First-principles data

Ca1 Mn2 Sb2 (P3̄m1), on the lattice of CaMn2Bi2 by r2SCAN → magnetic moment 1.98 μB per atom